| Crystal | Space group | Case | Functional | Remark | Result |
|---|---|---|---|---|---|
| yttrium pyrosilicate | - | (110)-cut slab, with a thickness of about 11 Å | LAK | - | ionization potential 6.7 eV |
| K2Bi3Pb | R-3m | - | PET-OMat-S (machine-learned potential) | doubtful: the cell and its end members may not have kept one structure | mixing enthalpy with respect to Fd-3m KBi₂ and Fd-3m KPb₂ -19.65 meV per atom |
| Zr₂As₃Se | P4mm, No. 99 | bromine substitutional on selenium (Br_Se), sublattice concentration 1/4 | r2SCAN+rVV10 | - | electronic DOS in a window of about ±0.4 eV centered on the Fermi energy 0.247 states/eV per atom |
| Hf2ZrS3Se3 | - | neutral Se vacancy (next to 1 Hf and 2 Zr) in a sheet, 27-atom cell, from the pure elements | PET-OMat-S (machine-learned potential) | - | formation energy 2.7 eV |
| (11-20) ordered GeTe₀.₅Se₀.₅ surface | R3m, No. 160 | thickness t = 4.0 Å | GGA-PBE | - | calculated band-gap energy 0.6 eV |
| TiOHCl | Pmm2, No. 25 | sulfur substitutional on chlorine (S_Cl), 25% S substitution | GGA-PBE | - | electronic DOS in a window of about ±0.4 eV centered on the Fermi energy 0.364 states/eV per atom; spin polarization near EF 27.22 %; net μ_spin per cell 5.232 μB; largest on-site spin moment 1.179 μB |
| ordered Zn₀.₂₅Cd₀.₇₅O | P-43m, No. 215 | - | SevenNet-0 (machine-learned potential) | - | Hill shear modulus 23.36 GPa; aggregate Young's modulus Y (VRH) 65.11 GPa; mixing enthalpy with respect to F-43m ZnO and F-43m CdO 9.035 meV per atom; νH 0.394; isotropic aggregate VP 4.656 km s⁻¹; speed of sound (shear waves, polycrystal) 1.950 km s⁻¹ |
| (100) ordered Ge₀.₂₅Si₀.₇₅ surface | Fmm2, No. 42 | d_slab = 11.7 Å, hydrogen termination | GGA-PBE | - | ionization potential 4.5 eV |